{"formula": "Cs2SrBr4", "sg": "I4/mmm, no. 139", "xc": "r2SCAN+rVV10", "Brillouin figure (n⁷p²/ρv)_max [10⁻⁹ m² s/kg]": 263.2, "pressure coefficient of the mean refractive index [10⁻³ per GPa]": 29.25, "maximum M2 (longitudinal acoustic mode) [10⁻¹⁵ s³/kg]": 23.4}
{"formula": "Rb2NaAlSb2", "sg": "Ibam, no. 72", "xc": "r2SCAN+rVV10", "Brillouin figure (n⁷p²/ρv)_max [10⁻⁹ m² s/kg]": 122.6, "pressure coefficient of the mean refractive index [10⁻³ per GPa]": -1.54, "maximum stress-optic coefficient [per TPa]": 28.78, "maximum M2 (longitudinal acoustic mode) [10⁻¹⁵ s³/kg]": 19.2}
{"formula": "caesium hexafluorobismuthate", "sg": "R-3, no. 148", "xc": "r2SCAN+rVV10", "Brillouin figure (n⁷p²/ρv)_max [10⁻⁹ m² s/kg]": 154, "pressure coefficient of the mean refractive index [10⁻³ per GPa]": 26.04, "maximum M2 (longitudinal acoustic mode) [10⁻¹⁵ s³/kg]": 21.67}
{"formula": "Sn2ClF3", "sg": "P213", "xc": "r2SCAN+rVV10", "Brillouin figure (n⁷p²/ρv)_max [10⁻⁹ m² s/kg]": 351, "pressure coefficient of the mean refractive index [10⁻³ per GPa]": 36.18, "maximum stress-optic coefficient [per TPa]": 42.08, "maximum M2 (longitudinal acoustic mode) [10⁻¹⁵ s³/kg]": 71.9}
{"formula": "CsAgCdSe2", "sg": "Cmme, no. 67", "xc": "r2SCAN+rVV10", "Brillouin figure (n⁷p²/ρv)_max [10⁻⁹ m² s/kg]": 1335, "pressure coefficient of the mean refractive index [10⁻³ per GPa]": 40.90, "maximum stress-optic coefficient [per TPa]": 28.45, "maximum M2 (longitudinal acoustic mode) [10⁻¹⁵ s³/kg]": 103.62}
{"formula": "SrGeSeS", "sg": "Pmc21, no. 26", "xc": "r2SCAN+rVV10", "Brillouin figure (n⁷p²/ρv)_max [10⁻⁹ m² s/kg]": 35732, "pressure coefficient of the mean refractive index [10⁻³ per GPa]": 45.37, "maximum stress-optic coefficient [per TPa]": 106.58, "maximum M2 (longitudinal acoustic mode) [10⁻¹⁵ s³/kg]": 570.84}
{"formula": "Pb2GeCl6", "sg": "P21/c", "xc": "r2SCAN+rVV10", "Brillouin figure (n⁷p²/ρv)_max [10⁻⁹ m² s/kg]": 1599, "pressure coefficient of the mean refractive index [10⁻³ per GPa]": 64.39, "maximum stress-optic coefficient [per TPa]": 80.17, "maximum M2 (longitudinal acoustic mode) [10⁻¹⁵ s³/kg]": 258.27}
{"formula": "SrTa4O11", "sg": "P6322, no. 182", "xc": "r2SCAN+rVV10", "Brillouin figure (n⁷p²/ρv)_max [10⁻⁹ m² s/kg]": 235.2, "pressure coefficient of the mean refractive index [10⁻³ per GPa]": -0.35, "maximum M2 (longitudinal acoustic mode) [10⁻¹⁵ s³/kg]": 3.90}
{"formula": "KSrRhH6", "sg": "F-43m", "xc": "r2SCAN+rVV10", "Brillouin figure (n⁷p²/ρv)_max [10⁻⁹ m² s/kg]": 111, "pressure coefficient of the mean refractive index [10⁻³ per GPa]": 12.45, "maximum stress-optic coefficient [per TPa]": 5.88, "maximum M2 (longitudinal acoustic mode) [10⁻¹⁵ s³/kg]": 5.43}
{"formula": "AgScS2", "sg": "P-3m1, no. 164", "xc": "r2SCAN+rVV10", "Brillouin figure (n⁷p²/ρv)_max [10⁻⁹ m² s/kg]": 4628, "pressure coefficient of the mean refractive index [10⁻³ per GPa]": 27.05, "maximum stress-optic coefficient [per TPa]": 92.99, "maximum M2 (longitudinal acoustic mode) [10⁻¹⁵ s³/kg]": 67.28}
{"formula": "antifluorite rubidium(I) oxide", "xc": "r2SCAN+rVV10", "Brillouin figure (n⁷p²/ρv)_max [10⁻⁹ m² s/kg]": 15.3, "pressure coefficient of the mean refractive index [10⁻³ per GPa]": 6.05, "maximum stress-optic coefficient [per TPa]": 47.4, "maximum M2 (longitudinal acoustic mode) [10⁻¹⁵ s³/kg]": 10.05}
{"formula": "CaLa2Se4", "sg": "I-42d, no. 122", "xc": "r2SCAN+rVV10", "Brillouin figure (n⁷p²/ρv)_max [10⁻⁹ m² s/kg]": 775, "pressure coefficient of the mean refractive index [10⁻³ per GPa]": 15.68, "maximum stress-optic coefficient [per TPa]": 11.99, "maximum M2 (longitudinal acoustic mode) [10⁻¹⁵ s³/kg]": 21.91}
{"formula": "strontium diiodide", "sg": "Pnma, no. 62", "xc": "r2SCAN+rVV10", "Brillouin figure (n⁷p²/ρv)_max [10⁻⁹ m² s/kg]": 638.9, "pressure coefficient of the mean refractive index [10⁻³ per GPa]": 39.30, "maximum stress-optic coefficient [per TPa]": 19, "maximum M2 (longitudinal acoustic mode) [10⁻¹⁵ s³/kg]": 60.48}
{"formula": "barium copper sulfide fluoride", "sg": "P4/nmm, no. 129", "xc": "r2SCAN+rVV10", "Brillouin figure (n⁷p²/ρv)_max [10⁻⁹ m² s/kg]": 169.3, "pressure coefficient of the mean refractive index [10⁻³ per GPa]": 5.38, "maximum stress-optic coefficient [per TPa]": 13.7, "maximum M2 (longitudinal acoustic mode) [10⁻¹⁵ s³/kg]": 3.37}
{"formula": "KAu(SO4)2", "sg": "C2/c, no. 15", "xc": "r2SCAN+rVV10", "Brillouin figure (n⁷p²/ρv)_max [10⁻⁹ m² s/kg]": 375.7, "pressure coefficient of the mean refractive index [10⁻³ per GPa]": 17.99, "maximum stress-optic coefficient [per TPa]": 19.39, "maximum M2 (longitudinal acoustic mode) [10⁻¹⁵ s³/kg]": 21.3}
{"formula": "Ba2LaCl7", "sg": "C2/c", "xc": "r2SCAN+rVV10", "Brillouin figure (n⁷p²/ρv)_max [10⁻⁹ m² s/kg]": 213.1, "pressure coefficient of the mean refractive index [10⁻³ per GPa]": 14.09, "maximum stress-optic coefficient [per TPa]": 8.78, "maximum M2 (longitudinal acoustic mode) [10⁻¹⁵ s³/kg]": 9.80}